Simulation summary

AmP in Fm-3m by PBEsol+SOC -> net magnetization 2.81 μB/atom
hexagonal KICl₂(11-20) slab in P6₃/mmc, #194, 7.5 Å thick layer by r2SCAN -> calculated Eg^dir 2.408 eV